formula	space group	system	method	formation energy [eV]
HfTa2Si2	P4/mbm	neutral Si vacancy, 40-atom cell, from the pure elements	r²SCAN	2.66